DFT results

| formula | symmetry | system | method | result |
|---|---|---|---|---|
| Pd₃S₄Se₂ | P2₁/c, No. 14 | - | r2SCAN meta-GGA | calculated density 5.28 g/cm³; energy above the lowest-energy combination of other phases 8 meV atom⁻¹; atomisation energy per atom 3.57 eV/atom |
| Ba₂Fe₆O₁₁ | R3, No. 146 | - | r2SCAN+U | calculated E_gap 2.53 eV |
| O₄TcZn₂ | C222₁, No. 20 | - | r2SCAN meta-GGA | net spin moment 0.00 μB per atom |
| As₂MoP₂ | C2/c, No. 15 | - | r2SCAN meta-GGA | net spin moment 0.00 μB per atom |
| BeNaSb | P2₁3, No. 198 | - | HSE06 hybrid DFT | calculated E_gap 1.53 eV |
| CdSc₂Se₄ | P3̄m1, No. 164 | NSP calculation | r2SCAN+rVV10 | bulk modulus K 46 GPa |
| AuRbSe | Cmcm, No. 63 | - | r2SCAN meta-GGA | calculated E_gap 2.16 eV |
| Br₄Eu₇O₇ | R3m, No. 160 | - | GGA-PBE | mean atomic volume 21.9 A^3/atom |
| KO₃ | I4/mcm, No. 140 | - | r2SCAN+rVV10 | calculated density 2.28 g/cm³; energy above the lowest-energy combination of other phases 44 meV atom⁻¹; atomisation energy per atom 3.09 eV/atom |
| Ag₃Cu₂Fe₂Y₁₂ | Immm, No. 71 | - | r2SCAN meta-GGA | mean atomic volume 25.6 A^3/atom |
| O₆ReSr₂Tc | Fm3̄m, No. 225 | - | r2SCAN meta-GGA | largest site-resolved magnetic moment 1.39 μ_B; net magnetization 0.00 T |
| Mn₂SSe₂ | Fddd, No. 70 | - | r2SCAN meta-GGA | calculated density 4.91 g/cm³; energy above the lowest-energy combination of other phases 48 meV atom⁻¹; atomisation energy per atom 3.70 eV/atom; Fermi-level density of states 0.29 per eV per atom |
| Ba₂BiEuO₆ | P1̄, No. 2 | - | GGA-PBEsol | ΔE(f → empty bands) in the Hubbard-I limit 6.3 eV |
| MnVOF5 | P1 | - | r2SCAN+U | calculated E_gap 1.03 eV |
| Br₄CuGa | P4̄2c, No. 112 | - | r2SCAN meta-GGA | mean atomic volume 29.6 A^3/atom |
| NiMn2MoO6 | R3 | - | r2SCAN+U | calculated density 5.44 g/cm³; energy above the lowest-energy combination of other phases 60 meV atom⁻¹ |